Calculated properties

Task: estimate the PBEsol result for ordered Ta$_{0.25}$Nb$_{0.75}$NO (space group C2, #5).
Answer: average volume per atom 13.0 Å^3/atom

Task: estimate the HSE06 result for ordered Zr$_{0.5}$Ti$_{1.5}$Mn (space group P4/mmm, #123).
Answer: average volume per atom 15.5 Å^3/atom

Q: What does PBEsol give for WRh$_8$ (space group I4/mmm, #139)?
A: The average volume per atom is 13.7 Å^3/atom.

Task: estimate the MACE-MPA-0 (machine-learned potential) result for InGa$_2$B$_2$Sb$_5$ (space group R3m, #160).
Answer: average volume per atom 26.1 Å^3/atom

Q: What does r²SCAN give for Fe$_2$PtPdGaSi (space group P4mm, #99)?
A: The average volume per atom is 13.6 Å^3/atom.

Q: What does r²SCAN give for PdAu$_2$Zn$_6$ (space group C2/m, #12)?
A: The average volume per atom is 14.7 Å^3/atom.

Q: What does r²SCAN give for SnAg$_2$InBi (space group P3m1, #156)?
A: The average volume per atom is 25.5 Å^3/atom.

Task: estimate the HSE06 result for CaTaNbRu$_3$ (space group I4/mmm, #139).
Answer: average volume per atom 17.1 Å^3/atom

Q: What does PBEsol give for NiAu (space group P4/nmm, #129)?
A: The average volume per atom is 13.7 Å^3/atom.

Q: What does r²SCAN give for PdPtSi$_4$ (space group Fdd2, #43)?
A: The average volume per atom is 15.9 Å^3/atom.

Task: estimate the MACE-MPA-0 (machine-learned potential) result for Ta$_4$TiPt$_3$ (space group Cmmm, #65) (remark: doubtful: it relaxed to a cell whose proportions differ from the given one's by over 8%).
Answer: average volume per atom 16.6 Å^3/atom

Q: What does PBEsol give for ordered Ba$_{0.5}$Sr$_{0.5}$ZrO$_3$ (space group Imm2, #44)?
A: The average volume per atom is 14.2 Å^3/atom.